First-principles data

| crystal | system | theory | remark | segregation energy from a substitutional site in bulk Ir (negative if bound) [eV] |
|---|---|---|---|---|
| molybdenum at the Σ5 (210)[001] symmetric tilt grain boundary in fcc iridium | substituting for Ir 1.9 Å from the boundary plane, one solute atom per 0.83 nm² | r2SCAN | this method missed its lab check | 0.14 |